Calculated properties

InGa₂Al₃P₆ (space group Cm) was studied in rSCAN, where its calculated bandgap equals 1.81 eV.
Pb₂SnSe₃ (space group P1̄) was studied in DFT (LDA), where its lattice parameter a equals 4.227 Å, its cell parameter along the b axis equals 7.329 Å and its cell length c equals 11.18 Å.
Within DFT-PBEsol, rock-salt YSb(001) (space group Fm3̄m) (15.3 Å thin film) is found to have a mean NN distance of 3.020 Å, an extent of the slab's atomic coordinates along the surface normal of 12.47 Å and a shortest interatomic distance of 2.966 Å.
In3GaSb2P2 (space group Cmm2) was studied in DFT (r2SCAN), where its longitudinal sound velocity vl (polycrystalline) equals 4.290 km/s, its S-wave velocity of the polycrystalline material equals 2.387 km/s and its ΘD (elastic) equals 258.6 K.
Neutral v_O (site 4 of 4) in HfVO₄ (space group P2₁) (24 atoms per supercell) was studied in DFT (r2SCAN), where its mean outward displacement of first-shell atoms from the defect site equals 0.186 Å and its largest displacement of a host atom equals 0.252 Å.
ordered SnSe₀.₅S₁.₅ (space group P1) was studied in DFT (LDA), where its calculated bandgap equals 1.38 eV.
ordered Sc₀.₈In₀.₂N(001) (space group I4/m) (9.1 Å thin film) was studied in DFT-PBE, where its E_vac − E_CBM equals 2.75 eV.
Within DFT-PBE, Al₂NP(112̄0) (space group P3m1) (3.5 Å thin film) is found to have an E_vac − E_CBM of 3.07 eV.
PbCd₅Se₃S₂Te (space group Cm) was studied in DFT-PBEsol, where its effective mass of electrons equals 0.24 m_e.
The (010) facet of scotlandite (PbSO₃) (10.8 Å thin film) was studied in PBE+rVV10L, where its VBM depth below vacuum equals 6.12 eV.
Within PET-OMAD-S (machine-learned potential), neutral Te_Cu in Cu₂ZnGeTe₄ (space group I4̄2m) (biaxial ε∥ = -0.5%, (001) plane in the ordered lattice's basis, cell size 32 atoms, μi at pure-element values) is found to have an E_form of 1.85 eV.
Cd4Se2STe (space group Pmm2) was studied in PET-OMat-S (machine-learned potential), where its S-wave velocity of the polycrystalline material equals 1.713 km/s and its ΘD (elastic) equals 183.5 K.
Within PBE0@PBE, Be₅O₄S (space group R3m) is found to have a calculated largest Eg near the Fermi energy of 2.503 eV and a calculated energy of the lowest unoccupied state relative to the highest occupied state of 2.503 eV.
Within PBE+D3(BJ), TeCrO6 (space group Pm) is found to have a ΔEf of -1.06 eV/atom.
Within PET-OMat-S+D3(BJ) (machine-learned potential), Cs₂Rb₂WSeO₆ (space group P3) is found to have an elastic tensor component C44 of 4.21 GPa, an ω_max(Γ) of the simulation cell of 862.5 cm-1, an enthalpy of mixing ΔH_mix from the P3 end members Cs₄WSeO₆ and Rb₄WSeO₆ of 1.183 meV atom⁻¹, an isotropic Poisson ratio (VRH) of 0.352, a longitudinal sound velocity vl (polycrystalline) of 2.573 km/s and a S-wave velocity of the polycrystalline material of 1.231 km/s.
ordered Si₀.₅Ge₀.₅O₂ (space group C222₁) was studied in SevenNet-0+D3(BJ) (machine-learned potential), where its ΔEf equals -2.26 eV/atom.